Calculated properties

r²SCAN gives C1 Na1 Nb2 O2 in #194 (spin-orbit: if heavy) a logarithmic mean energy of the phonons that couple in r2SCAN, with any correction for spin-orbit coupling of 21.2 meV, a London penetration depth without defects in r2SCAN, with any correction for spin-orbit coupling of 54 nm, a coherence length without defects in r2SCAN, with any correction for spin-orbit coupling of 80 nm, a spread of the superconducting gap over the Fermi surface in r2SCAN, with any correction for spin-orbit coupling of 23 % and a product of λ and the phonons' mean square energy in r2SCAN, with any correction for spin-orbit coupling of 701 meV².

r²SCAN predicts that Nb5BeZn2 in I4/mcm (spin-orbit: if heavy) has a logarithmic mean energy of the phonons that couple in r2SCAN, with any correction for spin-orbit coupling of 16.5 meV, a London penetration depth without defects in r2SCAN, with any correction for spin-orbit coupling of 95 nm, a coherence length without defects in r2SCAN, with any correction for spin-orbit coupling of 49 nm, a spread of the superconducting gap over the Fermi surface in r2SCAN, with any correction for spin-orbit coupling of 31 % and a product of λ and the phonons' mean square energy in r2SCAN, with any correction for spin-orbit coupling of 260 meV².

r²SCAN predicts that Cu1 Li1 in #166 (spin-orbit: if heavy) has a logarithmic mean energy of the phonons that couple in r2SCAN, with any correction for spin-orbit coupling of 13.6 meV, a London penetration depth without defects in r2SCAN, with any correction for spin-orbit coupling of 36 nm, a coherence length without defects in r2SCAN, with any correction for spin-orbit coupling of 2634 nm and a product of λ and the phonons' mean square energy in r2SCAN, with any correction for spin-orbit coupling of 177 meV².

r²SCAN gives C1 S1 Y3 in #5 (spin-orbit: if heavy) a logarithmic mean energy of the phonons that couple in r2SCAN, with any correction for spin-orbit coupling of 22.2 meV and a product of λ and the phonons' mean square energy in r2SCAN, with any correction for spin-orbit coupling of 228 meV².

r²SCAN gives Nb2 Zn1 Zr3 in #99 (spin-orbit: if heavy) a logarithmic mean energy of the phonons that couple in r2SCAN, with any correction for spin-orbit coupling of 13.1 meV, a London penetration depth without defects in r2SCAN, with any correction for spin-orbit coupling of 67 nm, a coherence length without defects in r2SCAN, with any correction for spin-orbit coupling of 36 nm, a spread of the superconducting gap over the Fermi surface in r2SCAN, with any correction for spin-orbit coupling of 33 %, a product of λ and the phonons' mean square energy in r2SCAN, with any correction for spin-orbit coupling of 210 meV² and a depairing current density without defects of 63 MA/cm².

r²SCAN gives N7 Y2 Zr6 in #225 (spin-orbit: if heavy) a logarithmic mean energy of the phonons that couple in r2SCAN, with any correction for spin-orbit coupling of 30.5 meV, a London penetration depth without defects in r2SCAN, with any correction for spin-orbit coupling of 61 nm, a coherence length without defects in r2SCAN, with any correction for spin-orbit coupling of 119 nm, a spread of the superconducting gap over the Fermi surface in r2SCAN, with any correction for spin-orbit coupling of 31 % and a product of λ and the phonons' mean square energy in r2SCAN, with any correction for spin-orbit coupling of 781 meV².

r²SCAN gives Al1 N3 Nb2 Ti3 in #123 (spin-orbit: if heavy) a logarithmic mean energy of the phonons that couple in r2SCAN, with any correction for spin-orbit coupling of 24.9 meV, a London penetration depth without defects of 51 nm, a coherence length without defects in r2SCAN, with any correction for spin-orbit coupling of 102 nm, a spread of the superconducting gap over the Fermi surface in r2SCAN, with any correction for spin-orbit coupling of 77 % and a product of λ and the phonons' mean square energy in r2SCAN, with any correction for spin-orbit coupling of 702 meV².

r²SCAN gives C3 Nb2 Zr1 in #129 (spin-orbit: if heavy) a logarithmic mean energy of the phonons that couple in r2SCAN, with any correction for spin-orbit coupling of 20.7 meV, a London penetration depth without defects of 48 nm, a coherence length without defects in r2SCAN, with any correction for spin-orbit coupling of 29 nm, a spread of the superconducting gap over the Fermi surface in r2SCAN, with any correction for spin-orbit coupling of 69 % and a product of λ and the phonons' mean square energy in r2SCAN, with any correction for spin-orbit coupling of 1275 meV².

r²SCAN predicts that C2 Nb1 Zr1 in #166 (spin-orbit: if heavy) has a logarithmic mean energy of the phonons that couple in r2SCAN, with any correction for spin-orbit coupling of 32.3 meV, a London penetration depth without defects in r2SCAN, with any correction for spin-orbit coupling of 44 nm, a coherence length without defects in r2SCAN, with any correction for spin-orbit coupling of 88 nm, a spread of the superconducting gap over the Fermi surface in r2SCAN, with any correction for spin-orbit coupling of 32 % and a product of λ and the phonons' mean square energy in r2SCAN, with any correction for spin-orbit coupling of 1287 meV².

r²SCAN predicts that Y3InN2 in P63/mmc (spin-orbit: if heavy) has a logarithmic mean energy of the phonons that couple in r2SCAN, with any correction for spin-orbit coupling of 10.8 meV, a London penetration depth without defects in r2SCAN, with any correction for spin-orbit coupling of 63 nm, a coherence length without defects in r2SCAN, with any correction for spin-orbit coupling of 458 nm, a spread of the superconducting gap over the Fermi surface in r2SCAN, with any correction for spin-orbit coupling of 239 % and a product of λ and the phonons' mean square energy in r2SCAN, with any correction for spin-orbit coupling of 253 meV².

r²SCAN predicts that C3 Sc2 Tc2 in #12 (spin-orbit: if heavy) has a logarithmic mean energy of the phonons that couple in r2SCAN, with any correction for spin-orbit coupling of 25.9 meV, a London penetration depth without defects in r2SCAN, with any correction for spin-orbit coupling of 64 nm, a coherence length without defects in r2SCAN, with any correction for spin-orbit coupling of 276 nm, a spread of the superconducting gap over the Fermi surface in r2SCAN, with any correction for spin-orbit coupling of 52 % and a product of λ and the phonons' mean square energy in r2SCAN, with any correction for spin-orbit coupling of 784 meV².

r²SCAN gives ScAsS in P3m1 (spin-orbit: if heavy) a logarithmic mean energy of the phonons that couple in r2SCAN, with any correction for spin-orbit coupling of 23.5 meV and a product of λ and the phonons' mean square energy in r2SCAN, with any correction for spin-orbit coupling of 170 meV².